{"compound": "LaYInGa", "space_group": "No. 216", "system": "(110) surface, 10.5 Å thin film", "method": "rMS-RPBEl", "density of electronic states g(E) within roughly 0.2 eV on either side of the Fermi level [states/eV per atom]": 0.719}
{"compound": "Ti2Ag5", "space_group": "No. 139", "system": "(110) surface, 8.2 Å thin film", "method": "DFT-PBEsol", "density of electronic states g(E) within roughly 0.2 eV on either side of the Fermi level [states/eV per atom]": 0.757}
{"compound": "BaMnCoP2", "space_group": "No. 119", "system": "(100) surface, 7.6 Å thin film", "method": "DFT-PBEsol", "density of electronic states g(E) within roughly 0.2 eV on either side of the Fermi level [states/eV per atom]": 0.653, "spin polarization near the Fermi level [%]": -40.35, "highest spin magnetic moment among all atomic sites [μ_B]": 2.732}
{"compound": "Mn3Fe4", "space_group": "No. 160", "system": "(11-20) surface, 6.1 Å thin film", "method": "DFT-r2SCAN", "remark": "not the ground state", "density of electronic states g(E) within roughly 0.2 eV on either side of the Fermi level [states/eV per atom]": 0.685, "spin polarization near the Fermi level [%]": -60.10, "highest spin magnetic moment among all atomic sites [μ_B]": 4.228}
{"compound": "Pt5In", "system": "(010) film, about 8 Å thick ({110} on the underlying cubic axes), with Pd for the outermost Pt", "method": "HISS", "density of electronic states g(E) within roughly 0.2 eV on either side of the Fermi level [states/eV per atom]": 0.622}
{"compound": "Fe4Pt3Pd2", "space_group": "No. 12", "system": "(001) surface, 7.7 Å thin film", "method": "DFT-PBEsol", "density of electronic states g(E) within roughly 0.2 eV on either side of the Fermi level [states/eV per atom]": 0.945, "spin polarization near the Fermi level [%]": -59.54, "highest spin magnetic moment among all atomic sites [μ_B]": 3.185}
{"compound": "ThAsS", "space_group": "No. 129", "method": "TM", "density of electronic states g(E) within roughly 0.2 eV on either side of the Fermi level [states/eV per atom]": 0.337}
{"compound": "Nb5Cr4Fe", "space_group": "No. 123", "system": "(110) surface, 4.3 Å thin film", "method": "r2SCAN+rVV10", "density of electronic states g(E) within roughly 0.2 eV on either side of the Fermi level [states/eV per atom]": 0.823, "spin polarization near the Fermi level [%]": -16.55, "highest spin magnetic moment among all atomic sites [μ_B]": 2.565}
{"compound": "La2Fe3", "space_group": "No. 164", "system": "(10-10) surface, 10.5 Å thin film", "method": "DFT-HSE06", "density of electronic states g(E) within roughly 0.2 eV on either side of the Fermi level [states/eV per atom]": 0.436, "spin polarization near the Fermi level [%]": 1.81, "highest spin magnetic moment among all atomic sites [μ_B]": 2.875}
{"compound": "SrRhAuGa2", "space_group": "P4/nmm", "system": "(110) surface, 4.4 Å film", "method": "rev-vdW-DF2", "density of electronic states g(E) within roughly 0.2 eV on either side of the Fermi level [states/eV per atom]": 0.589}
{"compound": "Pd5Au", "space_group": "No. 65", "system": "(100) surface, 7.8 Å thin film", "method": "WC", "density of electronic states g(E) within roughly 0.2 eV on either side of the Fermi level [states/eV per atom]": 1.895}
{"compound": "NiAuSnBi", "space_group": "P3m1", "system": "(11-20) surface, 4.2 Å film", "method": "DFT-r2SCAN", "density of electronic states g(E) within roughly 0.2 eV on either side of the Fermi level [states/eV per atom]": 0.592}
{"compound": "Hf2CrN3", "space_group": "No. 71", "system": "(001) surface, 4.6 Å thin film", "method": "DFT-r2SCAN", "remark": "doubtful", "density of electronic states g(E) within roughly 0.2 eV on either side of the Fermi level [states/eV per atom]": 0.331, "spin polarization near the Fermi level [%]": 60.30}
{"compound": "Sn2HgS3", "space_group": "No. 139", "system": "(100) surface, 5.9 Å thin film", "method": "MVS", "density of electronic states g(E) within roughly 0.2 eV on either side of the Fermi level [states/eV per atom]": 0.313}
{"compound": "Pt2Ag3", "system": "slab cut parallel to the (110) plane, roughly 9 Å in thickness, a {210} face of the cubic parent, outermost silver substituted with copper", "method": "DFT-PBEsol", "density of electronic states g(E) within roughly 0.2 eV on either side of the Fermi level [states/eV per atom]": 0.618}
{"compound": "Mn5FeCo6", "space_group": "No. 65", "system": "(010) surface, 6.0 Å thin film", "method": "HISS", "density of electronic states g(E) within roughly 0.2 eV on either side of the Fermi level [states/eV per atom]": 0.176, "spin polarization near the Fermi level [%]": 23.06, "highest spin magnetic moment among all atomic sites [μ_B]": 4.024}